{"formula": "Al3Cu2NiHfSc2", "sg": "Amm2", "xc": "PET-OMat-S (machine-learned potential)", "G_VRH [GPa]": 46.33, "VRH-averaged elastic modulus E [GPa]": 121.4, "Poisson's ratio (Voigt–Reuss–Hill average)": 0.311, "polycrystalline longitudinal sound velocity [km s⁻¹]": 5.278, "shear sound speed (polycrystalline) [km s⁻¹]": 2.767, "Debye temperature from elastic constants [K]": 363.3}
{"formula": "Zn4C", "sg": "Pm-3m", "xc": "PET-OMAD-S (machine-learned potential)", "G_VRH [GPa]": 8.81, "VRH-averaged elastic modulus E [GPa]": 25.65, "elastic constant C11 [GPa]": 98.25, "elastic constant C12 [GPa]": 92.88, "elastic constant C44 [GPa]": 18.42, "Poisson's ratio (Voigt–Reuss–Hill average)": 0.455}